{"compound": "Ge₂O₈PbSi", "space_group": "Pmmm", "method": "PBEsol", "ΔEf [eV/atom]": -1.60}
{"compound": "F₃LiNb", "space_group": "P6₃/mmc", "method": "PBEsol", "ΔEf [eV/atom]": -2.01}
{"compound": "O₈TaTiV₂", "space_group": "Cm", "method": "r2SCAN", "remark": "doubtful: it includes the strain energy of another functional's geometry", "ΔEf [eV/atom]": -2.92}
{"compound": "Ga₂Hg₃Zn₃", "space_group": "Amm2", "method": "rev-vdW-DF2", "remark": "doubtful: it includes the strain energy of another functional's geometry", "ΔEf [eV/atom]": 0.12}
{"compound": "C₂HgSc", "space_group": "P4/nmm", "method": "PW91", "ΔEf [eV/atom]": 0.27}
{"compound": "Ca3CdCu2O6", "space_group": "P2/m", "method": "PBE+D3(BJ)", "remark": "doubtful: it includes the strain energy of another functional's geometry", "ΔEf [eV/atom]": -1.83}
{"compound": "MAX-phase CGaNb₂", "method": "PBEsol", "ΔEf [eV/atom]": -0.63}
{"compound": "marcasite P₂Ru", "method": "PBE", "ΔEf [eV/atom]": -0.63}
{"compound": "MoP", "space_group": "P6₃/mmc", "method": "r2SCAN", "remark": "doubtful", "ΔEf [eV/atom]": -0.68}
{"compound": "BaHfO₆PbSr", "space_group": "Pmm2", "method": "PBE", "ΔEf [eV/atom]": -2.52}
{"compound": "Al₂BInP₄", "space_group": "R3m", "method": "LDA", "ΔEf [eV/atom]": -0.21}
{"compound": "C₄Mo₂SiTi", "space_group": "P3m1", "system": "P3m1 order with 30% unlike pairs", "method": "PBEsol", "ΔEf [eV/atom]": 0.21}
{"compound": "As₂CdZn₂", "space_group": "P-42m", "method": "SevenNet-0 (machine-learned potential)", "ΔEf [eV/atom]": 0.02}
{"compound": "GeO₆Si₂", "space_group": "C222", "method": "revPBE", "remark": "doubtful: it includes the strain energy of another functional's geometry", "ΔEf [eV/atom]": -2.15}
{"compound": "Ge₅S₄Se", "space_group": "Immm", "method": "MACE-MPA-0 (machine-learned potential)", "ΔEf [eV/atom]": -0.20}
{"compound": "Nb₂S₈TiV", "space_group": "C2/m", "method": "PBEsol", "ΔEf [eV/atom]": -1.00}
{"compound": "BiSe", "space_group": "P21/c", "measured": "BiSe (P-3m1): formation enthalpy -46.1 kJ/mol, or -0.2389 eV/atom (298.15 K)", "method": "r²SCAN+D3(BJ)", "remark": "doubtful: it includes the strain energy of another functional's geometry", "ΔEf [eV/atom]": -0.21}
{"compound": "N₅Sc₃Y₂", "space_group": "I4/mmm", "method": "PET-OMat-S+D3(BJ) (machine-learned potential)", "ΔEf [eV/atom]": -1.98}
{"compound": "AuBr₃CsCu", "space_group": "Ama2", "method": "WC", "ΔEf [eV/atom]": -0.91}
{"compound": "Hf₂NbO₈Ti", "space_group": "Cmm2", "method": "PBEsol", "ΔEf [eV/atom]": -3.24}
{"compound": "MgO₂Zn", "space_group": "C2/c", "method": "SevenNet-l3i5+D3(BJ) (machine-learned potential)", "ΔEf [eV/atom]": -2.10}
{"compound": "N₅VZr₄", "space_group": "R-3m", "method": "PBEsol", "ΔEf [eV/atom]": -1.77}
{"compound": "Ga4P3As", "space_group": "Pm", "method": "PET-MAD-S 1.6+D3(BJ) (machine-learned potential)", "ΔEf [eV/atom]": -0.48}
{"compound": "Fe₂Pd₃Pt₂", "space_group": "I4/mmm", "method": "PBE", "ΔEf [eV/atom]": -0.08}